Computed values

Crystal; Space group; Theory; Result; experiment
tetragonal LiLuF4; -; PBEsol; volume per atom 11.4 Å³ per atom; -
Li2HfN2; P-3m1; PBE; enthalpy of formation -1.17 eV atom⁻¹; -
defect pyrochlore NaTaO3; -; r²SCAN; "density 5.94 g/cm^3; formation energy ΔE_cp relative to the most competing phases 107 meV per atom; cohesion energy 6.30 eV atom⁻¹"; NaTaO3 (perovskite type, Pnma): density 7.119 g/cm³ (X-ray cell volume)
Zr3Os; I222; r²SCAN; enthalpy of formation -0.30 eV atom⁻¹; -